First-principles data

compound	case	functional	remark	result
amorphous SiO2 with 4.1 OH per nm²	C atom (bonded to 2 N, and to Si of the surface) of intact adsorbed 1,3-dimethylimidazol-2-ylidene, coverage 0.69 per nm²	PBEsol ΔSCF on r²SCAN+rVV10 geometries	its lab check passed, but had no case like this; one small patch, and a learned potential made the glass; the surface is metastable, as it has a lower form; at best metastable, as a reacted form is lower	E$_B$(C 1s) (adsorbate-free surface E$_{vac}$ = 0, calibrated to one experimental line) 292.18 eV
clean (0001) surface of ruthenium	C atom (bonded to 3 H and N; C-N 1.45 Å; one of 4 alike) of intact adsorbed Sn(NMe2)4, areal coverage of 0.99 per square nanometer	RPBE ΔSCF on r²SCAN+rVV10 geometries	its lab check passed, but had no case like this; partly dissociated, with a bond stretched by over 18%; at best metastable, as a reacted form is lower	C 1s binding energy (referenced to the Fermi level, calibrated to one measured line) 284.79 eV
F-terminated amorphous HfO$_2$ (6.7 F nm⁻²)	C atom (bonded to H and 2 C; one of 5 alike) of intact adsorbed aniline, areal coverage of 0.84 per square nanometer	HSE06 ΔSCF on r²SCAN+rVV10 geometries	its lab check passed, but had no case like this; one small patch, and a learned potential made the glass; the surface is metastable, as it has a lower form	E$_B$(C 1s) (adsorbate-free surface E$_{vac}$ = 0, calibrated to one experimental line) 290.82 eV